First-principles data

Calculations on a lone Nb adatom on stepped Pt(111) at the B step (triangular microfacet) with PBEsol (remark: the adatom is metastable, as it's lower once it enters or rearranges the surface) yield a distance to the nearest Pt atom (at the step's foot) of 2.50 Å, a Bader charge (at the step's foot) of 1.41 e and a magnitude of its Hirshfeld spin moment (at the step's foot) of 0.00 μB.